Simulation summary

| Crystal | Space group | System | Theory | Remark | Result |
|---|---|---|---|---|---|
| the reaction Ni(CH2CHCH2)(Cp)* → Ni(CH2CHCH)(Cp)* + H* on Al/Ni-terminated NiAl(110) precovered with 2.1 CH2CHCH2 per nm² | - | 0.94 nm² cell | harmonic transition-state theory on r2SCAN+rVV10//rev-vdW-DF2 | the same calculation in rev-vdW-DF2 missed its lab check on clean surfaces' barriers; may be too fast, as any rise to the separated fragments isn't counted | base-10 logarithm of the forward reaction rate constant in s⁻¹ at 200 °C 0.7; base-10 logarithm of the forward reaction rate constant in s⁻¹ at 300 °C 2.8; base-10 logarithm of the forward reaction rate constant in s⁻¹ at 400 °C 4.3; log10 of the probability of reaction per impinging gas molecule at 300 °C, provided the layer does not block it -8.1 |
| the reaction CCHCHCC* → CHCHCC* + C* on Al/Co-terminated CoAl(110) | - | - | harmonic transition-state theory on optB88-vdW//rev-vdW-DF2 | the same calculation in rev-vdW-DF2 missed its lab check on barriers | base-10 logarithm of the forward reaction rate constant in s⁻¹ at 200 °C -5.4; base-10 logarithm of the forward reaction rate constant in s⁻¹ at 300 °C -2.4; base-10 logarithm of the forward reaction rate constant in s⁻¹ at 400 °C -0.2; log10 of the backward rate constant in site⁻¹ s⁻¹ at 300 °C and unit coverages 4.1 |
| clean Mo(110) surface | - | reaction MoO2Cl2 → MoOCl2* + O* at a full inhibitor layer of thiophene (bound by thiophene → C4H4S*; 2.6 per nm²), in-plane cell area 1.54 nm², pressure of the gas 10 Pa | transition-state theory on r2SCAN+rVV10 | not checked against measurements; with estimated vibrations | Arrhenius activation energy at 400 °C, relative to the adsorbed state 0.85 eV; log10 A (s⁻¹), reaction from the adsorbed state, 400 °C 13.2; log10 of the forward rate constant from the adsorbed state (s⁻¹) at 400 °C 6.9; log10 of the rate constant of the reverse reaction in s⁻¹ at 400 °C 12.5; log10 of the site-normalised forward rate (s⁻¹) at 400 °C, reverse step neglected 4.2 |
| clean Ru(0001) surface | - | full inhibitor layer of 1-hexene (bound by BuCHCH2 → C6H11* + ½ H2), 1.57 nm² supercell, coverage of 4.4 molecules/nm² | RPBE//r2SCAN+rVV10 | r2SCAN+rVV10 missed its lab check on layers' densities and losses; the full layer's count is a toss-up | average reaction energy per molecule 0.13 eV; reaction energy for returning the most weakly bound molecule to the layer 0.69 eV |
| amorphous In-Ga-Zn oxide (In:Ga:Zn = 2:3:1) | - | In atom (neighbours O at 2.11, 2.11, 2.12, 2.19 and 2.25 Å; nearest metal In at 3.14 Å; 2.17 Å from the defect) at an O vacancy (charge +1; the missing O was bonded to 3 In; nearest metals In at 1.7 Å, In at 2.2 Å, In at 2.3 Å, Ga at 3.1 Å and Zn at 3.4 Å) | LAK on r2SCAN geometries | not checked against measurements; a learned potential made the glass; the isotropic part lacks core polarization; this form is never the stable one in HSE06 | ¹¹⁵In isotropic hyperfine coupling constant 282 MHz; principal hyperfine parameter Aii of ¹¹⁵In (smallest in magnitude) 264 MHz; ¹¹⁵In A-tensor principal value (middle by absolute value) 267 MHz; A_max(¹¹⁵In) (hyperfine principal value of largest magnitude) 315 MHz |
| wurtzite GaN | - | Zn_Ga, 0 charge state, S = 1/2, symmetry close to Cs | r2SCAN on HSE06 geometries | - | total spin population on the Ga atoms -0.03 electrons; total spin population on the N atoms 1.00 electrons; total spin population on the Zn atoms 0.03 electrons |
| gas-phase reaction SnI4 + H2S → SnI3(SH) + HI | - | - | CCSD(T)//PBE0-D3(BJ) | not checked against measurements | heat of reaction at 298 K (ΔH, negative if exothermic) 46.2 kJ/mol |
| layered hexagonal (held flat) AlN with Ga on 66.7% of the cation sites | - | stress-free, one quasi-random Ga32Al16N48 cell | r2SCAN+rVV10 | - | volume per cation 21.25 Å^3; ratio of the c to the a lattice parameter 1.370 |
| Hf2Si | I4/mcm, No. 140 | (001)-oriented single crystal, current in the (001) plane at 90° to [100], completely diffuse boundary scattering at the surfaces | r2SCAN + a Boltzmann size-effect model | not checked against measurements; its bulk resistivity comes from a calculation that missed its lab check | electrical resistivity at T = 295 K for a square cross-section interconnect line with 5 nm width 101 μΩ cm; electrical resistivity at T = 295 K for a square cross-section interconnect line with 10 nm width 67.5 μΩ cm; electrical resistivity at T = 295 K for a square cross-section interconnect line with 20 nm width 50.1 μΩ cm |
| SiFI3(a) → SiFI2(a) + I(a) on the Si-terminated (110) face of Mo3Si | - | - | harmonic transition-state theory on rev-vdW-DF2 | this method missed its lab check on barriers; the barrier may be too low, as DFT didn't follow the whole path | base-10 logarithm of the forward reaction rate constant in s⁻¹ at 200 °C 10.9; base-10 logarithm of the forward reaction rate constant in s⁻¹ at 300 °C 11.2; base-10 logarithm of the forward reaction rate constant in s⁻¹ at 400 °C 11.4; log10 of the backward rate constant in site⁻¹ s⁻¹ at 300 °C and unit coverages 6.1; log10 of the reaction probability per gas-surface collision at 300 °C 0.0 |
| hydroxylated m-HfO2(-111) with terminal and bridging OH coverages of 2.3 and 2.3 nm⁻² | - | O atom (in C2F3O2; bonded to C, and to Hf of the surface; one of 2 alike) of reacted CF3COOH (split into C2F3O2 (on Hf) and H (on O)), adsorbed at an areal density of 0.76/nm² | HSE06 ΔSCF on r2SCAN+rVV10 geometries | its lab check passed, but had no case like this; other products may be lower | O 1s core-electron binding energy (CEBE) from the adsorbate-free substrate's vacuum level on a scale anchored to one measured line 537.69 eV; XPS chemical shift of O 1s from the substrate component 2.50 eV |
| wurtzite Al0.86Sc0.14N(0001) capacitor with short-circuited Pt(111) electrodes | - | 8 cation layers thick, ordered alloy with minority cations in zigzag chains, fcc Pt strained to match the film, abrupt interfaces, single domain | r2SCAN+rVV10 | not checked against measurements | normal component of the zero-field polarization for the geometry of the film's central layers, measured from the centrosymmetric layered hexagonal structure 124.1 μC cm⁻²; electric displacement D at the film center 124.7 μC cm⁻²; out-of-plane strain εzz in the middle of the film (vs. bulk at the same in-plane lattice constants) 0.0 %; mean out-of-plane polar shift between the cation and anion sublattices in the bulk 0.56 Å |
| Pd/θ-TaN(0001) (single adatom, clean Ta-terminated surface) | - | - | r2SCAN+rVV10 | this method missed its lab check on barriers; the program warned about an electronic state; the slab's magnetism may be an artefact | Ed (hopping, easiest direction) 0.395 eV |
| Ca-Ta codoped zincblende AlN with 33.3% and 16.7% of the cations replaced, respectively | - | zero stress, one Al24Ca16Ta8N48 special quasirandom structure (SQS) | r2SCAN+rVV10 | - | volume per cation 26.32 Å^3 |
| NiSi2 | Fm-3m, No. 225 | slip by 1/2[1-10] on the (111) plane, interplanar spacing at the slip plane 1.55 Å, 3% compressive strain normal to the slip plane, work against the constant normal stress included | LDA on r2SCAN geometries | not checked against measurements | unstable stacking energy, atoms relaxed only perpendicular to the fault plane 1513 mJ/m² |
| isolated neutral V–Ge diatomic system | - | lowest state found, E(AB) − E(A) − E(B) | scalar-relativistic CCSD(T) | not checked against measurements | interaction energy at a separation of 1.4 Å 16.11 eV; interaction energy at a separation of 1.5 Å 9.709 eV; interaction energy at a separation of 1.6 Å 5.499 eV; interaction energy at a separation of 1.8 Å 0.988 eV; interaction energy at a separation of 2 Å -0.720 eV |
| CF3⁻ + OH dissociation channel of gas-phase CF3OH⁻ (a loose complex of fragments) | - | parent molecule: trifluoromethanol | ωB97M-V//ωB97X-D3(BJ) | not checked against measurements | E_diss at 0 K 3.67 eV |
| aqueous-phase reaction of OH⁻ with SiF3-SiH3 (Si cluster model) that breaks the Si-Si bond | - | associative attack at 1 molar etchant, with 3 more water molecules included explicitly | ωB97M-V/C-PCM//B3LYP-D4 | this method missed its lab check; the change with temperature is unreliable | log10(k_Eyring/s⁻¹) per bond at 80 °C with 1 mol/L etchant 2.9 |
| gas-phase dissociative electron attachment e⁻ + SiMe2(OtBu) → SiMe(OtBu) + CH3⁻ | - | - | PBE0-D3(BJ)//ωB97X-D3(BJ) | not checked against measurements | thermochemical onset at 0 K 2.43 eV |
| IrSi thermal ALD (IrF6 → SiH2I2 pulse sequence) on IrSi(011) (Si-terminated, b < a < c) | - | doses: 10 Pa for 2 s then 100 Pa for 10 s, with 5 s purges | a mean-field microkinetic model on rev-vdW-DF2 (worse than guessing on published processes) | this model missed its lab check; depends on steps whose barriers are unknown; some by-products' volatility is assumed; saturation is unsure, as dense layers rebuild the surface; by-products leave only because the model's crowding weakens their binding; self-limited growth, off the film's composition; the amount may depend on the film's assumed reach | net Ir gain per ALD cycle at a substrate temperature of 400 °C 17 atoms/nm²; net Si gain per ALD cycle at a substrate temperature of 400 °C 28 atoms/nm² |
| amorphous multicomponent oxide with In, Ga and Zn cations in a mole ratio of 2:2:1 | - | O atom (bonded to 1 In, 1 Ga and 1 Zn at 1.84 to 2.06 Å), non-defective cell, melt-quench realization 6 | HSE06 on r2SCAN geometries | such values missed their lab check; a learned potential made the glass | ¹⁷O quadrupolar coupling constant C_Q 5.06 MHz |
| amorphous Ga-Zn-O with Ga:Zn = 1:1 | - | O atom (bonded to 3 Ga; 2.42 Å from the defect) at an O vacancy holding two H (charge +2; as one H on metal and a hydroxyl; the missing O was bonded to 2 Ga and 2 Zn; nearest metals Ga at 1.8 Å, Zn at 2.6 Å, Zn at 2.9 Å, Ga at 3.0 Å and Zn at 3.1 Å) | HSE06 on r2SCAN geometries | such values missed their lab check; a learned potential made the glass | ¹⁷O quadrupolar coupling constant C_Q 5.30 MHz |
| Y2Ni12As7 | P-6, No. 174 | r2SCAN-relaxed structure | PBEsol + Boltzmann transport with a constant relaxation time | the same calculation in r2SCAN missed its lab check on Hall coefficients for a constant mean free path; so anisotropic that a polycrystal's value can lie far from the mean | ordinary RH (B ∥ a, B → 0, 295 K) 3.79 ×10⁻¹⁰ m³/C; low-field ordinary Hall coefficient RH at 295 K for B ∥ c 9.28 ×10⁻¹⁰ m³/C; direction-averaged ordinary low-field Hall coefficient RH at 295 K (negative for electrons) 5.62 ×10⁻¹⁰ m³/C |
| gaseous GaMe2(GeH3) | - | name: (germyl)dimethylgallium | B2GP-PLYP-D3(BJ)//ωB97X-D3(BJ) | not checked against measurements | vertical IE 9.01 eV; AIE 8.09 eV; EA_ad 0.40 eV; vertical detachment energy (VDE) of the anion 1.19 eV |
| the second intermediate in the aqueous cleavage of the Si-O bond of SiH2(OSiH3)-OSiH3 (a cluster model of hydrogen silsesquioxane) by H3PO4 | - | 3 further explicit waters, etchant at 1 mol/L, associative path; at this point: adduct | ωB97M-V/SMD//B3LYP-D4 | - | Wiberg bond order between the central Si and the leaving O 0.15; intrinsic atomic orbital partial charge on the central silicon atom 1.36 e; q_IAO(leaving O) -0.88 e |
| V_O near the a-Al2O3/a-InGa3Zn2O8 interface | - | 6.7 Å into the amorphous InGa3Zn2O8 from interface 2, total charge +2, reaction: H in the O vacancy + H on a nearby anion → the vacancy + H2 | r²SCAN | one path at one site in one model; the reactants have a lower arrangement; only H's modes are counted; not checked against measurements | ZPE correction to Ea,fwd with ordinary hydrogen (protium) -0.150 eV; zero-point correction to the forward migration or reaction barrier for ²H -0.106 eV; zero-point contribution to the barrier of the back reaction with hydrogen -0.018 eV; zero-point vibrational energy correction to the reverse activation barrier, deuterium isotope -0.013 eV; change in reaction energy due to zero-point energy, for hydrogen -0.132 eV; zero-point energy contribution to ΔE of reaction, with deuterium -0.093 eV |
| AbC BcA stacking configuration of parallel bilayer HfSe2 | - | sites labeled bottom to top, uppercase for anions and lowercase for cations | HSE06 on r2SCAN+rVV10 geometries | not checked against measurements | calculated energy gap 1.2 eV |
| TaSi2 | P6222, No. 180 | Ag_Ta | RPBE on r2SCAN geometries | not checked against measurements | Ag impurity formation energy, referenced to bulk Ag and bulk Ta 3.74 eV |
| P21/c HfO2 co-doped with 12.5% Y on the cation sublattice and 6.25% F on the anion sublattice | - | zero stress, one Hf28Y4O60F4 special quasirandom structure (SQS) | DFT-LDA | not checked against measurements | total energy difference with respect to the polar Pca2_1 polymorph -40.9 meV per formula unit |
| amorphous multicomponent oxide with In, Ga and Zn cations in a mole ratio of 2:1:2 | - | 28 Zn atoms, non-defective cell, melt-quench realization 3 | r2SCAN with semicore states | such values missed their lab check; a learned potential made the glass | average magnitude of the ⁶⁷Zn quadrupole coupling constant C_Q over all Zn atoms 20.2 MHz; ⟨abs(C_Q)⟩ of ⁶⁷Zn over the 19 sites with 4 Zn–O bonds each 21.1 MHz; ⟨abs(C_Q)⟩ of ⁶⁷Zn over the 8 sites with 5 Zn–O bonds each 19.0 MHz |
| hcp Sr | P63/mmc | - | r2SCAN + Boltzmann transport with electron-phonon scattering | - | a-axis phonon-limited resistivity at 295 K 12.2 μΩ cm; phonon-limited electrical resistivity along c at 295 K 10.4 μΩ cm; 295 K lattice-scattering resistivity ρph (harmonic mean over the three principal axes) 11.6 μΩ cm; phonon-limited electron mean free path at 295 K, calculated as ρλ divided by the phonon-limited resistivity 25.5 nm |
| gaseous Hf(NH2)⁺ | - | singlet, cation of: amidohafnium | ωB97X-D3(BJ) | - | ZPE 0.645 eV |